First-principles data

crystal	case	theory	remark	vacuum potential energy step change from the unmodified surface, relative to the deep-slab potential [eV]
a rearranged form of hydroxylated tetragonal SrTiO3(001), SrO-ended, with OH that bridge two Sr and lattice OH, after adsorbing 6.6 HF per nm²	1.21 nm² cell	HSE06//r2SCAN+rVV10	a rebuilt layer, which a real surface needn't reach	1.40
Ge(110)-H surface (one H on each top Ge atom) at an adsorbed HF coverage of 0.7 per nm²	1.36 nm² surface cell	HSE06//r2SCAN+rVV10	a rebuilt layer, which a real surface needn't reach; r2SCAN+rVV10 missed its lab check on level shifts	0.45
(10-10) surface of GaN, capped with one NH2 per top-layer Ga and one H per top-layer N, in which 2.0 NH2 per nm² have been replaced by F	0.99 nm² surface cell	RPBE//r2SCAN+rVV10	-	0.60
rearranged surface-fluorinated m-HfO2(-111) slab bearing F, with HF adsorbed at an areal density of 3.1 nm⁻²	1.31 nm² surface cell	r2SCAN+rVV10	a rebuilt layer, which a real surface needn't reach	-0.92
α-quartz SiO2(10-10) with 7.6 vicinal silanols per nm², after adsorbing 3.1 HF per nm²	1.31 nm² surface cell	HSE06//r2SCAN+rVV10	-	-0.32
HF-adsorbed rutile SnO2(110) (surface density 3.1 HF nm⁻², no preadsorbed species)	1.29 nm² surface cell	rev-vdW-DF2//r2SCAN+rVV10	sensitive to the slab's thickness	0.19